Calculated properties

monoclinic I₄LaRb (space group C2/c) by r2SCAN+rVV10 -> formation energy per atom -1.67 eV per atom
ZrOs (space group Pm-3m) by LDA -> density 13.93 g/cm3, E_compound − E_competing phases -102 meV/atom, density of states at the Fermi level 0.22 per eV per atom
tetragonal Ag₂Bi₂Ca(001) surface (space group P4/nmm) by RPBE -> E_ads(N) from RPBE 1.71 eV
hexagonal ErFe₃Ge₂ (space group P6₃/mmc) by r²SCAN -> density 8.49 g/cm3, E_compound − E_competing phases 21 meV/atom, density of states at the Fermi level 0.58 per eV per atom
tetragonal Al₈IrY₂ (space group P4/mmm) by r²SCAN -> magnetic moment per atom 0.00 Bohr magnetons per atom
YIn2Te4 (space group R-3m) by r²SCAN -> incompressibility 24 GPa
Ba2ZnGe2O7 (space group P-421m), (001) surface by r²SCAN -> surface energy γ 0.92 J/m2
orthorhombic Cu₃La₂Pd (space group Pmma) by r²SCAN -> magnetic moment per atom 0.00 Bohr magnetons per atom
YRuO3 (space group Pnma), (121) surface by r²SCAN -> ionization energy 4.48 eV
triclinic AgInS₅Zn₃ (space group P1), aluminum interstitial (Alᵢ) by r2SCAN, against HSE06's band edges -> donor energy level below the bottom of the conduction band 0.18 eV, acceptor ionisation energy (E_A − E_V) 2.23 eV, deepest defect level measured from the nearest band edge 1.04 eV
orthorhombic O₅Sr₂W(101) surface (space group Pnma) by band alignment in G0W0 (on r2SCAN's bands) (remark: the crystal distorts in a learned potential) -> IP (G0W0, most stable surface) 6.60 eV, one-shot GW electron affinity at the most stable facet 1.68 eV
monoclinic Ge₂Nb₂O₇ (space group P2₁) by r²SCAN -> density 4.88 g/cm3, E_compound − E_competing phases 125 meV/atom, crystal binding energy relative to isolated atoms 5.89 eV per atom